{"formula": "MgZnO2", "sg": "P3m1", "case": "-3% biaxial strain in the (10-10) plane, other dimensions held", "xc": "r2SCAN", "mean electron mass [electron masses]": 0.35}
{"formula": "WMoSe2Te2", "sg": "P-6m2", "xc": "optB88-vdW", "remark": "without LO-TO splitting", "top optical phonon [cm⁻¹]": 280}
{"formula": "In2AlBi3", "sg": "P3m1", "xc": "PET-MAD-S 1.6 (machine-learned potential)", "bulk modulus [GPa]": 38}
{"formula": "AgSb2AlSe5", "sg": "P3m1", "xc": "r2SCAN+rVV10", "energy of formation [eV per atom]": -0.38}
{"formula": "HfTiS4", "sg": "P-3m1", "case": "+2% biaxial strain in the (0001) plane", "xc": "r2SCAN+D3(BJ)", "remark": "without LO-TO splitting", "top optical phonon [cm⁻¹]": 349}
{"formula": "ZrBeSi", "sg": "P6_3/mmc", "case": "-3% biaxial strain in the (11-20) plane, other dimensions held", "xc": "PBEsol", "lowest optical phonon at the zone centre (negative if imaginary) [cm⁻¹]": 200.8}
{"formula": "TiMoN2", "sg": "P-6m2", "case": "P-6m2 order with 6% unlike pairs", "xc": "LDA", "remark": "doubtful: it includes the strain energy of another functional's geometry", "energy relative to the P-6m2 order with 12% unlike pairs [meV/atom]": 9.681}
{"formula": "beta-Sn", "sg": "I41/amd", "xc": "PBE", "resistivity times mean free path, ρλ (in the basal plane) [10⁻¹⁶ Ω m²]": 8.036, "resistivity times mean free path, ρλ (along c) [10⁻¹⁶ Ω m²]": 9.654, "energy relative to the diamond structure [meV/atom]": 38.22}
{"formula": "Mg3Li2Au", "sg": "P-3m1", "case": "-0.75% biaxial strain in the (10-10) plane", "xc": "PET-OMat-S (machine-learned potential)", "energy relative to the unstrained cell [meV/atom]": 0.565, "mean in-plane stress, positive in tension [GPa]": -0.656}
{"formula": "SnCdO2", "sg": "P4mm", "case": "on the lattice of SnZnO2", "xc": "PBE+D3(BJ)", "elastic constant C11 [GPa]": 48.09, "elastic constant C12 [GPa]": 78.76, "elastic constant C13 [GPa]": 19.50, "elastic constant C33 [GPa]": 36.66, "elastic constant C44 [GPa]": -29.80}
{"formula": "BaSrZr2O6", "sg": "Amm2", "case": "+0.5% uniaxial strain along [001]", "xc": "SevenNet-l3i5 (machine-learned potential)", "energy relative to the unstrained cell [meV/atom]": 0.208, "uniaxial stress, positive in tension [GPa]": 0.875}
{"formula": "Sn3GeSi2N8", "sg": "Pm", "xc": "SevenNet-0 (machine-learned potential)", "bulk modulus [GPa]": 122}
{"formula": "CdZnV2O7", "sg": "C2", "case": "+1.5% biaxial strain in the (001) plane", "xc": "PET-OMat-S (machine-learned potential)", "volume [Å³ per atom]": 13.9}
{"formula": "lithia (Li2O)", "sg": "Pn-3m", "xc": "HSE03", "theoretical smallest direct gap [eV]": 4.669}
{"formula": "Ge4Si3C3", "sg": "R3m", "case": "at 3 GPa", "xc": "PBEsol", "change in volume [%]": -3.167}
{"formula": "Co3Pt3Al2", "sg": "Fmmm", "case": "spins alternating (001) planes", "xc": "PBE", "net moment [μB per atom]": 0.00}